Simulation summary

Task: estimate the HSE06 on r2SCAN geometries (VASP) result for substitutional Ca solute on the Cd site at the (0001) deformation fault (I2) in CdSe (P63mc) (charge 0) (remark: not checked against measurements).
Answer: segregation energy (on the site nearest the fault plane, negative if bound) 0.033 eV and segregation energy (on the lowest site near the fault, negative if bound) 0.013 eV

Task: estimate the BEEF-vdW on rescaled rev-vdW-DF2 geometries result for Ru in place of one Al atom in the top plane of the Al/Ru-terminated RuAl(110) surface (remark: the same calculation in rev-vdW-DF2 missed its lab check on pure metals; reference state: magnetic, but relaxed without spin).
Answer: segregation energy (from the like site 4.2 Å deep, negative if this site is favored) -0.10 eV

Q: What does rev-vdW-DF2 give for Co/Si-terminated CoSi(100) with one Si atom 0.6 Å below the surface replaced by Sc (remark: this method missed its lab check on pure metals)?
A: The segregation energy (from the like site 4.4 Å deep, negative if this site is favored) is -0.87 eV.

Q: What does RPBE on r2SCAN geometries give for Nb replacing Zr at the metal-centered coherent twin boundary (cations on the twin plane), (111), in ZrN (Fm-3m) (remark: not checked against measurements; the reference site may not be converged)?
A: The segregation energy (on the site nearest the fault plane, negative if bound) is -0.049 eV.

Task: estimate the rev-vdW-DF2 result for As in place of one Zr atom 1.1 Å below the Si-terminated ZrSi2(021) surface (axes c < a < b, As relaxes off the site) (remark: this method missed its lab check on pure metals; metastable, as a structure with a displaced host atom lies lower; reference state: metastable, as a structure with a displaced host atom lies lower).
Answer: segregation energy (from the like site 4.6 Å deep, negative if this site is favored) -0.93 eV

Q: What does PBEsol on r2SCAN geometries give for substitutional Te solute on the Os site at the (0001) deformation fault (I2) in Os (P63/mmc) (remark: not checked against measurements; the reference site may not be converged)?
A: The segregation energy (on the site nearest the fault plane, negative if bound) is -1.007 eV.

Q: What does RPBE on rescaled rev-vdW-DF2 geometries give for Nb in place of one Si atom in the top plane of the Si-terminated IrSi(011) surface (axes b < a < c) (remark: the same calculation in rev-vdW-DF2 missed its lab check on pure metals; reference state: a whole plane shifted sideways, so it may depend on the slab's size)?
A: The segregation energy (from the like site 4.5 Å deep, negative if this site is favored) is 0.22 eV.

Task: estimate the RPBE on r2SCAN geometries result for Ru replacing Ti at the peak of the γ-surface path for a 1/3[-12-10] displacement on (10-10) in Ti (P63/mmc) (remark: not checked against measurements; a lower structure may be missing).
Answer: segregation energy (on the site nearest the fault plane, negative if bound) -0.270 eV and segregation energy (on the lowest site near the fault, negative if bound) -0.536 eV

Q: What does DFT-r2SCAN give for Ru replacing Hf at the metal-centered coherent twin boundary (cations on the twin plane), (111), in HfN (Fm-3m) (remark: not checked against measurements; the reference site may not be converged; a lower structure may be missing)?
A: The segregation energy (on the site nearest the fault plane, negative if bound) is -0.068 eV and the change in the fault energy per 1% of sites (estimated for a dilute random solution) is 17.2 mJ/m².